First-principles data

With r2SCAN with HSE06's shift, we obtain for amorphous Hf84Al9Ta7 oxide (remark: a learned potential made the glass) a calculated Tauc-plot optical bandgap of 5.11 eV and a refractive index at 633 nm of 2.078.

With r2SCAN with HSE06's shift, we obtain for a-B2O3–Al2O3–SiO2 (39.2 mol% B2O3, 27.5 mol% Al2O3, 33.3 mol% SiO2) (remark: a learned potential made the glass) a calculated Tauc-plot optical bandgap of 7.10 eV and a refractive index at 633 nm of 1.518.

With r2SCAN with HSE06's shift, we obtain for a-Al0.44Hf0.24Si0.21Y0.11O1.39N0.23 (remark: a learned potential made the glass) a calculated Tauc-plot optical bandgap of 4.93 eV and a refractive index at 633 nm of 1.872.

With r2SCAN with HSE06's shift, we obtain for amorphous Ti66La20Nb14 oxide (remark: a learned potential made the glass) a calculated Tauc-plot optical bandgap of 4.21 eV and a refractive index at 633 nm of 2.281.

Calculations on a-SiO2–Al2O3–P2O5 (81 mol% SiO2, 15.5 mol% Al2O3, 3.6 mol% P2O5) with r2SCAN with HSE06's shift (remark: a learned potential made the glass) yield a calculated Tauc-plot optical bandgap of 6.90 eV and a refractive index at 633 nm of 1.483.

Calculations on amorphous Si93Zr7 oxynitride with 69% N with r2SCAN with HSE06's shift (remark: a learned potential made the glass) yield a calculated Tauc-plot optical bandgap of 3.90 eV and a refractive index at 633 nm of 1.937.

Calculations on a-Ta2O5–TiO2–GeO2–Nb2O5 (36.9 mol% Ta2O5, 29.8 mol% TiO2, 28.4 mol% GeO2, 5 mol% Nb2O5) with r2SCAN with HSE06's shift (remark: a learned potential made the glass) yield a calculated Tauc-plot optical bandgap of 4.53 eV and a refractive index at 633 nm of 2.041.

With r2SCAN with HSE06's shift, we obtain for a-HfO2-Al2O3 (molar ratio 92.5:7.5) (remark: a learned potential made the glass) a calculated Tauc-plot optical bandgap of 5.54 eV and a refractive index at 633 nm of 2.043.

With r2SCAN with HSE06's shift, we obtain for a-Al0.51Si0.49O1.14N0.4 (remark: a learned potential made the glass) a calculated Tauc-plot optical bandgap of 5.43 eV and a refractive index at 633 nm of 1.713.

Calculations on amorphous As33Sb31S26Se10 with r2SCAN with HSE06's shift (remark: a learned potential made the glass; this method failed a lab check: Tauc gap, between like materials) yield a calculated Tauc-plot optical bandgap of 0.981 eV.

With r2SCAN with HSE06's shift, we obtain for amorphous Ge48Se40Te12 (remark: a learned potential made the glass; this method failed a lab check: Tauc gap, between like materials) a calculated Tauc-plot optical bandgap of 0.806 eV.

With r2SCAN with HSE06's shift, we obtain for a-Se41Te28Sb19Si12 (remark: a learned potential made the glass; this method failed a lab check: Tauc gap, between like materials) a calculated Tauc-plot optical bandgap of 1.16 eV.